crystal & symmetry & method & result \\
\hline
Y$_2$Pd$_3$Pt$_3$ & Pmmm & DFT-r2SCAN & heat of formation -0.98 eV per atom \\
Cu$_6$In & R$\bar{3}$ & DFT-r2SCAN & 3d orbital population per Cu atom (occupied states) 9.8; occupied Cu 3d band centre relative to E$_F$ -2.99 eV; 5s orbital population per In atom (occupied states) 1.1; occupied In 5s band centre relative to E$_F$ -6.83 eV; 5p orbital population per In atom (occupied states) 2.8; occupied In 5p band centre relative to E$_F$ -4.22 eV \\
Y$_2$Ag$_2$TeSe$_3$ & Cm & r2SCAN+rVV10 & 4d orbital population per Ag atom (occupied states) 9.8; silver 4d band centre (filled states only, valence band top at zero) -4.02 eV; 4d orbital population per Y atom (occupied states) 1.8; 5s orbital population per Te atom (occupied states) 1.7; tellurium 5s band centre (filled states only, valence band top at zero) -11.11 eV; 5p orbital population per Te atom (occupied states) 4.7 \\
Bi$_6$TeO$_{12}$ & R$\bar{3}$ & DFT-r2SCAN & nearest-neighbour Te–O distance 1.94 angstrom; nearest-neighbour Bi–O distance 2.17 angstrom \\
Cs$_2$In$_2$Bi$_2$O & C2/m & r2SCAN + SOC & VB spin splitting 0.00 meV; valence-band linear Rashba/Dresselhaus spin-splitting coefficient 0.00 eV Å; spin splitting of the conduction band 0.00 meV; spin-splitting coefficient α for conduction electrons 0.00 eV Å \\
TlAgZrTeSeS & P2$_1$/m & r2SCAN+rVV10 & 6s orbital population per Tl atom (occupied states) 1.9; occupied Tl 6s band centre relative to E$_F$ -5.55 eV; 6p orbital population per Tl atom (occupied states) 1.0; 4d orbital population per Ag atom (occupied states) 9.8; occupied Ag 4d band centre relative to E$_F$ -5.10 eV; 4d orbital population per Zr atom (occupied states) 2.7 \\
CaCoPoO5 & C2/c & r2SCAN+U shifted to the HSE06 gap & calculated absorption onset relative to the band gap 0.47 eV; direct-transition absorption onset at α = 10 × 10⁴ cm⁻¹ 1.95 eV; direct-transition absorption coefficient α(589 nm) 18 per μm; limiting efficiency of a 0.5-micrometre-thick solar cell based on the direct absorption spectrum 22.2 % \\
AlB2-type HfB2 & P6/mmm & DFT-r2SCAN & unsigned quadrupole coupling constant (QCC) of B 0.061 MHz; highest NQR transition frequency for B 0.031 MHz \\